Simulation summary

Compound; Space group; System; Method; Remark; Isotropic hyperfine constant a(²⁹Si) [MHz]; Anisotropic ²⁹Si hyperfine constant b (A∥ = a + 2b) [MHz]
Si; -; substitutional Ni dopant (Ni_Si), charge -1, spin 1/2, about Cs symmetry, nucleus: Si with 4 Si at 2.35 to 2.40 Å, 3.64 Å from the atom with the most spin, mean of 4 alike; r2SCAN on HSE06 geometries; "not the lowest state that a search found; the ground state is unsure; the isotropic part lacks core polarization"; -21.6; -2.59
4H-SiC; P63mc; B on C's site next to O on C's site, 4H polytype, charge 0, spin 1/2, on the hexagonal site of C and the quasi-cubic site of C, about Cs symmetry, nucleus: Si with 3 C at 1.86 to 1.87 Å, with the most spin; DD-PBE0 on HSE06 geometries; the isotropic part lacks core polarization; -319; -61.0